Calculated properties

When Sn migration by the vacancy mechanism in ScAl (Pm-3m) (starting from Sn on Sc's site and a vacancy of Sc, whose lowest pair has Sn moved to Al's site) is calculated with r²SCAN (remark: not checked against measurements; may not be converged with the cell's size; the host rearranges differently round the pair and the lone vacancy), the Eb(solute–vacancy), with Eb > 0 for attraction is 0.66 eV.
We ran RPBE on r²SCAN geometries on iron diffusion by exchange with a vacancy in hexagonal ZrB₂ (zirconium boride) (P6/mmm) (on the Zr sublattice, in a pair with one Zr vacancy) (remark: not checked against measurements; may not be converged with the cell's size) and found that its Eb(solute–vacancy), with Eb > 0 for attraction is 0.03 eV.
When Y migration by the vacancy mechanism in NbB2 (P6/mmm) (on Nb's site, paired with a vacancy of Nb) is calculated with r²SCAN (remark: not checked against measurements; the ideal crystal is unstable in this method), the Eb(solute–vacancy), with Eb > 0 for attraction is 0.04 eV.
We ran RPBE on r²SCAN geometries on cadmium diffusion by exchange with a vacancy in hexagonal Ti₃SiC₂ (P6₃/mmc) (on the Si sublattice, in a pair with one Si vacancy) (remark: not checked against measurements) and found that its Eb(solute–vacancy), with Eb > 0 for attraction is -0.02 eV.
When iron diffusion by exchange with a vacancy in hexagonal HfB₂ (hafnium boride) (P6/mmm) (on the Hf sublattice, in a pair with one Hf vacancy) is calculated with r²SCAN (remark: not checked against measurements; may not be converged with the cell's size), the Eb(solute–vacancy), with Eb > 0 for attraction is -0.08 eV.
We ran PBEsol on r²SCAN geometries on potassium diffusion by exchange with a vacancy in orthorhombic TiSi₂ (titanium silicide) (Cmcm) (on the Si site, paired with a V_Si, axes a < c < b) (remark: not checked against measurements) and found that its Eb(solute–vacancy), with Eb > 0 for attraction is 1.67 eV.
When silver diffusion by exchange with a vacancy in hexagonal TaN (tantalum nitride) (P-62m) (on the Ta sublattice, in a pair with one Ta vacancy) is calculated with PBEsol on r²SCAN geometries (remark: not checked against measurements; may not be converged with the cell's size), the Eb(solute–vacancy), with Eb > 0 for attraction is 0.25 eV.
We ran PBEsol on r²SCAN geometries on molybdenum diffusion by exchange with a vacancy in hexagonal Pd₂Si (palladium silicide) (P-62m) (on the Pd sublattice, in a pair with one Pd vacancy) (remark: not checked against measurements) and found that its Eb(solute–vacancy), with Eb > 0 for attraction is 0.20 eV.
When scandium diffusion by exchange with a vacancy in tetragonal Ru-Al compound Ru₂Al₃ (I4/mmm) (on the Ru sublattice, in a pair with one Ru vacancy) is calculated with optB86b-vdW on r²SCAN geometries (remark: not checked against measurements; a structure wasn't relaxed in its final electronic state), the Eb(solute–vacancy), with Eb > 0 for attraction is 0.33 eV.